Simulation summary

1. amorphous In-Zn oxide (In:Zn = 5:1), H atom (of a hydroxyl; nearest O at 0.972 and 2.17 Å; its O has Zn at 2.06 Å (which has 4 O), In at 2.21 Å (5 O), In at 2.46 Å (6 O)) at an O vacancy holding two H (charge +2; as one H on metal and a hydroxyl; the missing O was bonded to 3 In; nearest metals In at 2.0 Å, In at 2.1 Å, In at 2.3 Å, Zn at 3.4 Å and In at 3.6 Å): LAK on r²SCAN geometries (remark: such values missed their lab check, which had only other elements; a learned potential made the glass) quadrupolar coupling C_Q(²H) 0.281 MHz, EFG tensor asymmetry 0.06
2. amorphous indium-gallium oxide (1:2 In:Ga), H atom (neighbours Ga at 1.52 Å (which has 3 O); nearest O at 2.22 and 2.63 Å) at an O vacancy holding one H (charge -1; as H on metal; the missing O was bonded to 2 In and 2 Ga; nearest metals In at 1.8 Å, Ga at 2.0 Å, In at 2.1 Å, Ga at 2.5 Å and Ga at 3.7 Å): HSE06 on r²SCAN geometries (remark: such values missed their lab check, which had only other elements; a learned potential made the glass; metals trap two of the electrons, and in HSE06 such forms are almost never as stable as charge +1) quadrupolar coupling C_Q(²H) 0.091 MHz, EFG tensor asymmetry 0.04